When a Ga atom (bonded to 4 O; to 5 O without the defect; 2.30 Å from the defect) at an O vacancy (charge 0; the missing O was bonded to 2 Ga and 1 Zn; nearest metals Ga at 2.3 Å, Zn at 2.7 Å, Ga at 3.1 Å, Ga at 3.2 Å and Zn at 3.5 Å) in amorphous InGaZnO4 is calculated with HSE06 on r²SCAN geometries (remark: such values missed their lab check; a learned potential made the glass; includes a lasting rearrangement of the glass), the C_Q(⁷¹Ga) is 54.6 MHz.

When Mo(CO)6 adsorbed on a full inhibitor layer of butyltrihydroxysilane (bound by Si(nBu)(OH)3 + H* → SiC4H11O2* + H2O; 2.8 per nm²) on amorphous SiO2 surface with an OH density of 4.1 nm⁻² (lateral cell area: 1.45 nm²) is calculated with optB88-vdW//r²SCAN+rVV10 (remark: not checked against measurements; one patch of a glass that a learned potential made; the slab has a lower form), the molecular E_ads, negative for exothermic adsorption is -0.91 eV.